DFT results

crystal	system	method	remark	core-level Ru 3d5/2 binding energy (from the Fermi level, calibrated to one measured line) [eV]	core-level Ru 3d5/2 binding-energy shift (relative to the substrate's own line) [eV]	initial-state part of the Ru 3d5/2 shift (relative to the substrate's own line) [eV]	final-state (screening) part of the Ru 3d5/2 shift (relative to the substrate's own line) [eV]
Ru(0001), with a quarter layer of O in hcp hollows (2×2)	surface Ru atom (bonded to 9 Ru, and to Si of the adsorbate; 1.2 Å below the adsorbate-free surface's top heavy atom) beside intact adsorbed SiCl2, coverage 0.99 per nm²	r²SCAN ΔSCF on r²SCAN+rVV10 geometries	its lab check passed, but had no case like this; a bond of the surface opens	279.72	-0.27	-0.36	0.09